m-HfO₂, silver interstitial, total magnetization (μB): 0 for q = +1, 1 for q = 0 / HSE06 (remark: one charge is never the lowest (negative U)) / ε(0/+) − Ev: 4.98 eV / Ec − ε(0/+): 0.74 eV